Computed values

gas-phase reaction YF2 → YF + F; PBE0-D3(BJ) (remark: not checked against measurements); bond dissociation enthalpy at 298 K: 619.1 kJ/mol; reaction entropy at 298 K and 1 bar: 103 J/(mol K)
clean (0001) surface of ruthenium, N atom (in C10H24N3W; bonded to 2 C and W) of reacted W(NtBu)2(NMe2)2 (split into C10H24N3W (on Ru) and C2H6N (on Ru)), surface coverage 0.63 nm⁻²; PBEsol ΔSCF on r²SCAN+rVV10 geometries (remark: its lab check passed, but had no case like this; other products may be lower); core-level N 1s binding energy (from the Fermi level, calibrated to one measured line): 398.33 eV
monoclinic (P21/c) Hf0.5Zr0.5O2 with Ga on 12.5% of the cation sites and Nb on 12.5% of the cation sites, stress-free, one quasi-random Hf12Zr12Ga4Nb4O64 cell; r²SCAN+rVV10 (remark: not checked against measurements); shortest edge of the pseudocubic cell: 5.068 Å; middle edge of the pseudocubic cell: 5.103 Å; longest edge of the pseudocubic cell: 5.305 Å
α-cristobalite SiO2(101) with 4.9 Si-H per nm², etch step (*O)3SiH + HF(g) → (*O)3SiF + H2(g) (HF replacing H), 1.63 nm² cell; rev-vdW-DF2//r²SCAN+rVV10 (remark: r2SCAN+rVV10 missed its lab check on barriers); activation barrier (from the adsorbed state): 1.48 eV; transition-state energy (relative to the separated reactants): 1.19 eV; reverse barrier (from the adsorbed products): 2.62 eV
rutile TiO2 (space group P42/mnm), iron-for-titanium substitution (Fe_Ti), charge +2, spin 2, about Cs symmetry, nucleus: O with 1 Fe at 1.90 Å and 2 Ti at 1.95 to 2.00 Å, 1.9 Å from the atom with the most spin, mean of 2 alike; hybrid DFT (HSE06); principal ¹⁷O hyperfine value (smallest in size): -2.59 MHz; principal ¹⁷O hyperfine value (middle in size): 3.92 MHz; principal ¹⁷O hyperfine value (largest in size): -8.98 MHz; core-polarization part of the isotropic ¹⁷O hyperfine coupling: 1.47 MHz
non-crystalline InGaZnO4 formed by cooling at 270 kelvin per picosecond, O atom (bonded to 2 In, 1 Ga and 1 Zn at 1.86 to 2.30 Å), pristine, quenched model 1; LAK on r²SCAN geometries (remark: such values missed their lab check; a learned potential made the glass); quadrupole coupling C_Q of ¹⁷O: -2.03 MHz
clean NiAl(110), F atom (in F5W; bonded to W, and to Al of the surface; F-W 2.07 Å, F-surface Al 1.87 Å; one of 2 alike) of reacted WF6 (split into F5W (on Al and Ni) and F (on Al)), surface coverage 1.08 nm⁻²; r²SCAN ΔSCF on r²SCAN+rVV10 geometries (remark: its lab check passed, but had no case like this; other products may be lower); core-level F 1s binding energy (from the Fermi level, calibrated to one measured line): 685.29 eV
adlayer of SiCl on the Si-terminated (111) surface of CoSi2, slab cell with a surface area of 1.12 nm²; optB88-vdW//rev-vdW-DF2 (remark: not checked against measurements; lies above a mixture of thinner and denser layers in rev-vdW-DF2); mean formation energy per adsorbate (3.6 per nm², against SiH4(g), HCl(g) and H2(g)): -1.47 eV; mean formation energy per adsorbate (9.0 per nm², against SiH4(g), HCl(g) and H2(g)): -1.23 eV